{"formula": "CaMgAgLa", "sg": "F-43m", "xc": "hybrid DFT (HSE06)", "bulk elastic modulus [GPa]": 36}
{"formula": "Ba3CaSi8", "sg": "R32", "xc": "hybrid DFT (HSE06)", "bulk elastic modulus [GPa]": 60}